formula; space group; system; theory; E_form [eV atom⁻¹]
SbP; P2/m; -; r2SCAN+rVV10; 0.07
Zr₃N₄; Pnma; -; r²SCAN; -1.74
SrFeSi; P4/nmm; ISPIN = 1; r²SCAN; -0.20
NdYB2N4; C2; -; r²SCAN; -1.58